Computed values

| Crystal | Functional | Result |
|---|---|---|
| 6 µm of 3C-BN, doped to 1e16 cm⁻³ | VASP (mBJ) | breakdown voltage (BV) 2590 V; E(α_n = 10⁴ cm⁻¹) 7.57 MV/cm; threshold energy for hole-initiated impact ionization 7.50 eV |
| 10 µm of 4H-SiC, doped to 1e16 cm⁻³ | Quantum ESPRESSO (PBE) | breakdown voltage (BV) 1040 V; threshold energy for hole-initiated impact ionization 3.22 eV |